Simulation summary

## Fe3Cu (No. 225)
MACE-MPA-0 (machine-learned potential) results
formation energy: 0.17 eV/atom

## FeBr3 (R-3), at 1 GPa
LAK results
calculated band gap: 1.21 eV

## Ag2ZrSSe2 (No. 36)
PBEsol results
volume: 23.9 Å³/atom

## MoCr3Al2C2 (No. 156)
HSE06 results
volume: 11.3 Å³/atom

## Ti8SiC3 (No. 166)
r2SCAN results
reflectance at 589 nm: 48.56 %
refractive index at 589 nm: 2.867
refractive index at 193 nm: 1.585
extinction coefficient at 193 nm: 2.403

## Ta2V2Cr7WMo4 (No. 121)
PBEsol results
formation energy: 0.03 eV/atom

## PbSn2ZnSe4 (No. 99)
LDA results
calculated band gap: 0.00 eV

## SrAsP2 (No. 2)
PBEsol results
formation energy: -0.63 eV/atom